Simulation summary

When RbCaZnCl₅ (space group #15) is calculated with HSE06, the theoretical least direct gap is 6.23 eV and the theoretical band gap with spin-orbit coupling is 6.22 eV.
We ran r2SCAN on Sr₂PtAuN (space group #123) and found that its wavelength (dip in reflectance) is 470 nm and its reflectance (dip in reflectance) is 35 %.
We ran r2SCAN on ScCuAl (space group #74) and found that its field gradient Vzz (Sc) is -0.37 ×10²¹ V/m², its field gradient's asymmetry (Sc) is 0.42, its quadrupole coupling size (Sc) is 1.97 MHz, its highest NQR line (Sc) is 0.414 MHz, its field gradient Vzz (Cu) is -1.90 ×10²¹ V/m² and its field gradient's asymmetry (Cu) is 0.88.
When TlMo₃Te₃ (space group #176) is calculated with r²SCAN+rVV10, the states at Fermi level with spin-orbit coupling is 0.06 per eV per atom.